{"compound": "LuScSe2O6F2", "space_group": "Pm", "method": "GGA-PBEsol", "remark": "doubtful: the cell and its end members may not have kept one structure", "E_mix (ref. ScSeO3F and LuSeO3F, both P21/m) [meV per atom]": 11.63}